DFT results

ZrSn2 in Fddd; r²SCAN; colour parameter L* 78; CIE a* 0.00; colour coordinate b* -2; C*_ab 2
Ni5Si3 in C2/c; r²SCAN; colour parameter L* 77; CIE a* 0.00; colour coordinate b* 13; C*_ab 13
Ni2ZnGa in P4/mmm; r²SCAN; colour parameter L* 75; CIE a* 0.00; colour coordinate b* 12; C*_ab 12
FeNi2ZnC in P4/mmm; r²SCAN; colour parameter L* 74; CIE a* 6; colour coordinate b* 5; C*_ab 7
NiCu2Zn in C2/m; r²SCAN; colour parameter L* 82; CIE a* 0.00; colour coordinate b* 4; C*_ab 4
ZnGa4Al4 in I4/mmm; r²SCAN; colour parameter L* 97; CIE a* 0.00; colour coordinate b* 0.00; C*_ab 0.00
La2Ir4AuSn3 in P-4m2; r²SCAN; colour parameter L* 76; CIE a* 2; colour coordinate b* -2; C*_ab 3
CaYAgIn in F-43m; r²SCAN; colour parameter L* 72; CIE a* 1; colour coordinate b* -2; C*_ab 3